Calculated properties

compound & symmetry & case & theory & remark & result \\
\hline
CHCCHCHO* → CCHCHO* + CH* on Pt(111) & - & - & optB88-vdW//rev-vdW-DF2 & the same calculation in rev-vdW-DF2 missed its lab check; the saddle has no imaginary mode on a rigid slab & forward activation barrier from the adsorbed reactant 1.13 eV \\
clean MgO(100) & - & etch step SF4(g) → F (on 1 Mg) + SF3 (on 2 Mg and 1 O), with the surface's Mg-O parted (SF4 breaking its S-F bond), 1.41 nm² cell & r²SCAN+rVV10 & the saddle covers only a later part of the step & zero-point vibrational energy (ZPVE) contribution to the transition state energy relative to isolated reactants 0.02 eV \\
the gas-phase dissociative ionization e⁻ + SnH(OMe)3 → Sn(OMe)3 + H⁺ + 2 e⁻ & - & - & CCSD(T)//ωB97X-D3(BJ) & not checked against measurements & thermochemical onset at 0 K 16.66 eV \\
bare CoSi₂(111) slab whose topmost trilayer is Si–Co–Si & - & surface Si atom (bonded to 3 Co, and to N of the adsorbate; 0.1 Å above the adsorbate-free surface's top heavy atom) beside intact adsorbed SiH3(NMe2), coverage 0.91 per nm² & r²SCAN on r²SCAN+rVV10 geometries & at best metastable, as a reacted form is lower & Q_Bader of Si (ground state) 0.84 e; Bader charge of Si with the core hole (hole charge included) 0.00 e \\
gaseous Al(MeCp)Me & - & name: methyl(methylcyclopentadienyl)aluminium & G0W0@ωB97X-D3(BJ)//ωB97X-D3(BJ) & not checked against measurements & binding energy of occupied level 7 counted down from the HOMO, degenerate levels counted once 12.7 eV; binding energy of occupied level 8 counted down from the HOMO, degenerate levels counted once 13.0 eV; binding energy of occupied level 9 counted down from the HOMO, degenerate levels counted once 13.4 eV; binding energy of occupied level 10 counted down from the HOMO, degenerate levels counted once 13.7 eV; binding energy of occupied level 11 counted down from the HOMO, degenerate levels counted once 14.0 eV; binding energy of occupied level 12 counted down from the HOMO, degenerate levels counted once 14.8 eV \\
gas-phase dissociative ionization e⁻ + GaMe2(iPr-amd) → GaMe2⁺ + iPr-amd + 2 e⁻ & - & iPr-amd: N,N'-diisopropylacetamidinato & PBE0-D3(BJ)//ωB97X-D3(BJ) & not checked against measurements & thermochemical onset at 0 K 10.08 eV \\
cubic Sc₂O₃ & No. 206 & Zr–Zr defect pair (Zr_Sc–Zr_Sc), in its lowest form at each charge & r²SCAN & the supercell may bias an open shell's anisotropy; not checked against measurements & minimum dE_f/dε over defect orientations for biaxial tensile strain in the (001) plane, q = -1, EF at the VBM -113 meV/%; (dE_f/dε_∥)_max over orientations, (001) biaxial strain, tension positive, q = -1, EF = E_VBM -105 meV/%; rate of change of the formation energy with uniaxial-stress tensile strain along [110], q = -1, Fermi energy at the valence band edge, lowest value over orientations -67 meV/%; maximum strain derivative of the defect formation energy over orientations, uniaxial tension along [110], charge state -1, Fermi level at the VBM -19 meV/% \\
amorphous In-Ga oxide (In:Ga = 1:1) & - & O atom (bonded to 2 In and 1 Ga; 3.55 Å from the defect) at interstitial H (charge +1; as a hydroxyl; nearest metals In at 2.6 Å, In at 2.6 Å, In at 3.0 Å, In at 3.4 Å and In at 3.4 Å) & HSE06 on r²SCAN geometries & such values missed their lab check; a learned potential made the glass; the sign means little, as η is near 1 & nuclear quadrupole coupling constant C_Q of ¹⁷O -2.73 MHz \\
amorphous In-Ga-O with In:Ga = 2:1 & - & O atom (bonded to 3 In and 1 Ga; 2.87 Å from the defect) at two interstitial H from a split H2 (charge 0; as one H on metal and a hydroxyl; the metals nearest to either H are In at 1.7 Å, Ga at 2.5 Å, In at 2.7 Å, In at 2.8 Å and In at 3.0 Å) & HSE06 on r²SCAN geometries & such values missed their lab check; a learned potential made the glass & nuclear quadrupole coupling constant C_Q of ¹⁷O 2.22 MHz \\
cubic BN (F-43m) doped with O on 6.25% of the N sites (5.3×10²¹ cm⁻³) & - & periodic array of neutral dopants, at the undoped r2SCAN lattice, no spin-orbit coupling & LAK on r²SCAN geometries & the same calculation in HSE06 missed its lab check & computed doping-induced band gap change between the host-like band edges 0.004 eV \\
Mo3Si & Pm-3n & He trapped at a vacancy of Mo, He next to 2 Mo and 4 Si & r²SCAN+rVV10 on rescaled r²SCAN geometries & not checked against measurements & vacancy trapping energy of interstitial helium neglecting zero-point energy (positive when trapping is favorable) 4.24 eV; Eb(He–vacancy) for interstitial He (positive = bound, incl. r²SCAN ZPE) 4.25 eV \\
TS-2 of aqueous H₂O₂ attack, O–O bond preserved, cleaving the Sc–O bond in Sc(OH)F(H₂O)-OSc(OH)₂(H₂O), a Sc₂O₃ cluster model & - & 3 further explicit waters, etchant at 1 mol/L, a path on which the metal first binds the new group; at this point: H transfer & B3LYP-D4/C-PCM & - & Sc(central)–O(leaving) bond length 2.068 Å; imaginary frequency magnitude 385 cm^-1 \\
Ta₂C (tantalum carbide) & No. 164 & Sb diffusion via vacancies, on Ta's site, paired with a vacancy of Ta, rich limits set by the pure elements or spontaneous vacancies, ignoring other compounds & PBEsol on r²SCAN geometries & the same calculation in r2SCAN missed its lab check; diffusion in real samples may be far faster & diffusion activation energy at the equilibrium vacancy concentration under Ta-rich conditions 8.80 eV; diffusion activation energy at the equilibrium vacancy concentration under C-rich conditions 7.80 eV \\
reaction CoCp(CO)2* → Co(CO)2* + (Cp)* on Co/Si-terminated CoSi(100) precovered with 14.1 Si per nm² & - & 1.56 nm² cell & optB88-vdW//rev-vdW-DF2 & the same calculation in rev-vdW-DF2 missed its lab check on clean surfaces' barriers; the surface itself rearranges; the barrier may be too high, as the path starts above the reactants' lowest state; DFT didn't follow the whole path & forward activation barrier from the adsorbed reactant 0.51 eV \\
near-interface V_Ga, fully strained (pseudomorphic) Al₀.₂₅Ga₀.₇₅N on GaN(0001) & - & 3.5 Å into the Al0.25Ga0.75N from interface 2, the N face, (000-1), of GaN against Al0.25Ga0.75N, at a site bonded to 4 N & HSE06 & one site in one model; this method missed its lab check & position of the vertical 0 → -1 level above the top of the valence band of GaN 1.94 eV; lattice relaxation energy following the vertical 0 → -1 transition 0.59 eV; position of the vertical -1 → 0 level above the top of the valence band of GaN 0.81 eV; lattice relaxation energy following the vertical -1 → 0 transition 0.53 eV; ΔQ between the relaxed geometries of charge states 0 and -1 2.0 amu^½ Å \\
one Hf atom on suspended single-layer 1H-NbS₂ with two vertically aligned S vacancies, one per face & - & - & rev-vdW-DF2 & not checked against measurements & penetration barrier through the sheet from the landing site 1.66 eV \\